First-principles data

SCAN run on cotunnite-type CaH2 (Pnma), (010) surface, 7.1 Å film (remark: doubtful: it includes the strain energy of another functional's geometry) finished: γ_surf = 0.74 J/m²
SevenNet-0 (machine-learned potential) run on Co2NiSi6 (Immm), (100) surface, 3.8 Å film finished: γ_surf = 1.13 J/m²